DFT results

[DFT-r2SCAN] HfMoCN (P31m): intrinsic resistivity at 300 K = 100.0 μΩ·cm
[DFT-r2SCAN] tetragonal ZrCoAl5 (P4/mmm): intrinsic resistivity at 300 K = 9.5 μΩ·cm